Simulation summary

When SrMgGe(001) in Pnma, orthorhombic (12.7 Å slab) is calculated with DFT-PBEsol, the surface formation energy is 0.79 J/m².
We ran HSEsol on the (001) surface of Pt2AuAg8 in C2/m (12.2 Å film) (remark: doubtful: it includes the strain energy of another functional's geometry) and found that its surface formation energy is 1.53 J/m².